First-principles data

- Li3La4CuO4Te4 in P-42m, Ca on La's site: the study of a defect (r²SCAN, against HSE06's band edges) defect formation energy for a midgap Fermi level, minimized over the allowed atomic chemical potentials -0.43 eV
- calcium-ferrite-type CaGa2O4 in Pnma, interstitial F: the study of a defect (r²SCAN, against HSE06's band edges) defect formation energy for a midgap Fermi level, minimized over the allowed atomic chemical potentials 4.42 eV, E_f(F_i) at EF = E_VBM + Eg/2 with μ_F at its elemental value 0.87 eV
- LiZn₃InS₅ in No. 1, P_S: the study of a defect (r²SCAN+rVV10, against HSE06's band edges, with one trapped carrier's self-interaction removed) defect formation energy for a midgap Fermi level, minimized over the allowed atomic chemical potentials 0.85 eV
- Cu2In2Se3S in C2, interstitial H: the study of a defect (r²SCAN, against HSE06's band edges) defect formation energy for a midgap Fermi level, minimized over the allowed atomic chemical potentials 1.39 eV